Within a collision-limit estimate on CCSD(T)//PBE0-D3(BJ), the gas-phase reaction IrI → Ir + I (remark: not checked against measurements; spin-orbit coupling is treated only roughly) is found to have a log10 of an upper bound on the high-pressure rate constant in s⁻¹ (200 °C) of -11.3, a log10 of an upper bound on the high-pressure rate constant in s⁻¹ (300 °C) of -6.7 and a log10 of an upper bound on the high-pressure rate constant in s⁻¹ (400 °C) of -3.5.
the gas-phase reaction Ti(C5Me5)(OMe)3 → Ti(OMe)3 + C5Me5 was studied in a collision-limit estimate on PBE0-D3(BJ) (remark: not checked against measurements), where its log10 of an upper bound on the high-pressure rate constant in s⁻¹ (200 °C) equals -6.9, its log10 of an upper bound on the high-pressure rate constant in s⁻¹ (300 °C) equals -1.6 and its log10 of an upper bound on the high-pressure rate constant in s⁻¹ (400 °C) equals 2.0.
the gas-phase reaction SnBr2 → SnBr + Br was studied in a collision-limit estimate on PBE0-D3(BJ) (remark: not checked against measurements; spin-orbit coupling is treated only roughly), where its log10 of an upper bound on the high-pressure rate constant in s⁻¹ (200 °C) equals -20.0, its log10 of an upper bound on the high-pressure rate constant in s⁻¹ (300 °C) equals -13.8 and its log10 of an upper bound on the high-pressure rate constant in s⁻¹ (400 °C) equals -9.4.
Within a collision-limit estimate on ωB97M(2)//PBE0-D3(BJ), the gas-phase reaction Zr(MeCp)2Me(OMe) → Zr(MeCp)2(OMe) + Me (remark: not checked against measurements) is found to have a log10 of an upper bound on the high-pressure rate constant in s⁻¹ (200 °C) of -9.4, a log10 of an upper bound on the high-pressure rate constant in s⁻¹ (300 °C) of -4.5 and a log10 of an upper bound on the high-pressure rate constant in s⁻¹ (400 °C) of -1.2.
Within a collision-limit estimate on r2SCAN-D4//PBE0-D3(BJ), the gas-phase reaction W(CO)5(PEt3) → W(CO)4(PEt3) + CO (remark: not checked against measurements) is found to have a log10 of an upper bound on the high-pressure rate constant in s⁻¹ (200 °C) of -4.0, a log10 of an upper bound on the high-pressure rate constant in s⁻¹ (300 °C) of -0.1 and a log10 of an upper bound on the high-pressure rate constant in s⁻¹ (400 °C) of 2.6.
the gas-phase reaction GeF4(OMe2) → GeF4 + Me2O was studied in a collision-limit estimate on r2SCAN-D4//PBE0-D3(BJ) (remark: not checked against measurements), where its log10 of an upper bound on the high-pressure rate constant in s⁻¹ (200 °C) equals 12.4.
the gas-phase reaction [Cd(OMe)2]2 → 2 Cd(OMe)2 was studied in a collision-limit estimate on ωB97M-V//PBE0-D3(BJ) (remark: not checked against measurements), where its log10 of an upper bound on the high-pressure rate constant in s⁻¹ (200 °C) equals 0.8, its log10 of an upper bound on the high-pressure rate constant in s⁻¹ (300 °C) equals 3.9 and its log10 of an upper bound on the high-pressure rate constant in s⁻¹ (400 °C) equals 6.0.
Within a collision-limit estimate on CCSD(T)//PBE0-D3(BJ), the gas-phase reaction Al(OH)3 → Al(OH)2 + OH (remark: not checked against measurements) is found to have a log10 of an upper bound on the high-pressure rate constant in s⁻¹ (200 °C) of -41.3, a log10 of an upper bound on the high-pressure rate constant in s⁻¹ (300 °C) of -31.0 and a log10 of an upper bound on the high-pressure rate constant in s⁻¹ (400 °C) of -23.7.
Within a collision-limit estimate on r2SCAN-D4//PBE0-D3(BJ), the gas-phase reaction SiFCl3 → SiCl3 + F (remark: not checked against measurements) is found to have a log10 of an upper bound on the high-pressure rate constant in s⁻¹ (200 °C) of -51.2, a log10 of an upper bound on the high-pressure rate constant in s⁻¹ (300 °C) of -39.2 and a log10 of an upper bound on the high-pressure rate constant in s⁻¹ (400 °C) of -30.8.
the gas-phase reaction ZrCpMe3 → ZrCpMe2 + Me was studied in a collision-limit estimate on PBE0-D3(BJ) (remark: not checked against measurements), where its log10 of an upper bound on the high-pressure rate constant in s⁻¹ (200 °C) equals -14.3, its log10 of an upper bound on the high-pressure rate constant in s⁻¹ (300 °C) equals -8.7 and its log10 of an upper bound on the high-pressure rate constant in s⁻¹ (400 °C) equals -4.8.
Within a collision-limit estimate on r2SCAN-D4//PBE0-D3(BJ), the gas-phase reaction Nb(nPr)Cl4 → NbCl4 + nPr (remark: not checked against measurements) is found to have a log10 of an upper bound on the high-pressure rate constant in s⁻¹ (200 °C) of 3.4, a log10 of an upper bound on the high-pressure rate constant in s⁻¹ (300 °C) of 6.3 and a log10 of an upper bound on the high-pressure rate constant in s⁻¹ (400 °C) of 8.4.
the gas-phase reaction In(SiH3)3 → In(SiH3)2 + SiH3 was studied in a collision-limit estimate on CCSD(T)//PBE0-D3(BJ) (remark: not checked against measurements), where its log10 of an upper bound on the high-pressure rate constant in s⁻¹ (200 °C) equals -9.3, its log10 of an upper bound on the high-pressure rate constant in s⁻¹ (300 °C) equals -4.5 and its log10 of an upper bound on the high-pressure rate constant in s⁻¹ (400 °C) equals -1.1.
Within a collision-limit estimate on ωB97M(2)//PBE0-D3(BJ), the gas-phase reaction Ru(dmae)2 → Ru(dmae) + dmae (dmae: 2-dimethylaminoethoxo) (remark: not checked against measurements; a ground state's spin is unsure) is found to have a log10 of an upper bound on the high-pressure rate constant in s⁻¹ (200 °C) of -35.8, a log10 of an upper bound on the high-pressure rate constant in s⁻¹ (300 °C) of -25.8 and a log10 of an upper bound on the high-pressure rate constant in s⁻¹ (400 °C) of -18.8.
the gas-phase reaction Sn(tBu)(NMe2)3 → Sn(tBu)(NMe2)2 + NMe2 was studied in a collision-limit estimate on ωB97M(2)//PBE0-D3(BJ) (remark: not checked against measurements), where its log10 of an upper bound on the high-pressure rate constant in s⁻¹ (200 °C) equals -7.2, its log10 of an upper bound on the high-pressure rate constant in s⁻¹ (300 °C) equals -2.4 and its log10 of an upper bound on the high-pressure rate constant in s⁻¹ (400 °C) equals 1.0.
the gas-phase reaction Si(NH2)(OMe)3 → Si(OMe)3 + NH2 was studied in a collision-limit estimate on r2SCAN-D4//PBE0-D3(BJ) (remark: not checked against measurements), where its log10 of an upper bound on the high-pressure rate constant in s⁻¹ (200 °C) equals -31.4, its log10 of an upper bound on the high-pressure rate constant in s⁻¹ (300 °C) equals -22.8 and its log10 of an upper bound on the high-pressure rate constant in s⁻¹ (400 °C) equals -16.7.
the gas-phase reaction TiF(OH)3 → Ti(OH)3 + F was studied in a collision-limit estimate on r2SCAN-D4//PBE0-D3(BJ) (remark: not checked against measurements), where its log10 of an upper bound on the high-pressure rate constant in s⁻¹ (200 °C) equals -47.5, its log10 of an upper bound on the high-pressure rate constant in s⁻¹ (300 °C) equals -36.2 and its log10 of an upper bound on the high-pressure rate constant in s⁻¹ (400 °C) equals -28.3.
the gas-phase reaction BiI2 → BiI + I was studied in a collision-limit estimate on CCSD(T)//PBE0-D3(BJ) (remark: not checked against measurements; spin-orbit coupling is treated only roughly), where its log10 of an upper bound on the high-pressure rate constant in s⁻¹ (200 °C) equals -1.7, its log10 of an upper bound on the high-pressure rate constant in s⁻¹ (300 °C) equals 1.2 and its log10 of an upper bound on the high-pressure rate constant in s⁻¹ (400 °C) equals 3.3.
Within a collision-limit estimate on CCSD(T)//PBE0-D3(BJ), the gas-phase reaction AlBr3(NMe3) → AlBr3 + NMe3 (remark: not checked against measurements) is found to have a log10 of an upper bound on the high-pressure rate constant in s⁻¹ (200 °C) of -1.1, a log10 of an upper bound on the high-pressure rate constant in s⁻¹ (300 °C) of 2.4 and a log10 of an upper bound on the high-pressure rate constant in s⁻¹ (400 °C) of 4.9.
the gas-phase reaction WCl3(OiPr)3 → WCl3(OiPr)2 + OiPr was studied in a collision-limit estimate on ωB97M-V//PBE0-D3(BJ) (remark: not checked against measurements), where its log10 of an upper bound on the high-pressure rate constant in s⁻¹ (200 °C) equals -10.4, its log10 of an upper bound on the high-pressure rate constant in s⁻¹ (300 °C) equals -4.9 and its log10 of an upper bound on the high-pressure rate constant in s⁻¹ (400 °C) equals -1.1.
the gas-phase reaction HfCl(OH)3 → HfCl(OH)2 + OH was studied in a collision-limit estimate on ωB97M-V//PBE0-D3(BJ) (remark: not checked against measurements), where its log10 of an upper bound on the high-pressure rate constant in s⁻¹ (200 °C) equals -42.4, its log10 of an upper bound on the high-pressure rate constant in s⁻¹ (300 °C) equals -32.0 and its log10 of an upper bound on the high-pressure rate constant in s⁻¹ (400 °C) equals -24.7.
Within a collision-limit estimate on ωB97M(2)//PBE0-D3(BJ), the gas-phase reaction HfFCl3 → HfFCl2 + Cl (remark: not checked against measurements) is found to have a log10 of an upper bound on the high-pressure rate constant in s⁻¹ (200 °C) of -38.4, a log10 of an upper bound on the high-pressure rate constant in s⁻¹ (300 °C) of -28.7 and a log10 of an upper bound on the high-pressure rate constant in s⁻¹ (400 °C) of -21.9.
Within a collision-limit estimate on ωB97M-V//PBE0-D3(BJ), the gas-phase reaction Ba(iPrCp)2 → Ba(iPrCp) + iPrCp (remark: not checked against measurements) is found to have a log10 of an upper bound on the high-pressure rate constant in s⁻¹ (200 °C) of -21.6, a log10 of an upper bound on the high-pressure rate constant in s⁻¹ (300 °C) of -14.1 and a log10 of an upper bound on the high-pressure rate constant in s⁻¹ (400 °C) of -8.9.
Within a collision-limit estimate on CCSD(T)//PBE0-D3(BJ), the gas-phase reaction InMeF2 → InMeF + F (remark: not checked against measurements) is found to have a log10 of an upper bound on the high-pressure rate constant in s⁻¹ (200 °C) of -33.3, a log10 of an upper bound on the high-pressure rate constant in s⁻¹ (300 °C) of -24.4 and a log10 of an upper bound on the high-pressure rate constant in s⁻¹ (400 °C) of -18.1.
the gas-phase reaction Hf(NCO)(NMe2)3 → Hf(NMe2)3 + NCO was studied in a collision-limit estimate on ωB97M-V//PBE0-D3(BJ) (remark: not checked against measurements), where its log10 of an upper bound on the high-pressure rate constant in s⁻¹ (200 °C) equals -42.2, its log10 of an upper bound on the high-pressure rate constant in s⁻¹ (300 °C) equals -31.5 and its log10 of an upper bound on the high-pressure rate constant in s⁻¹ (400 °C) equals -24.0.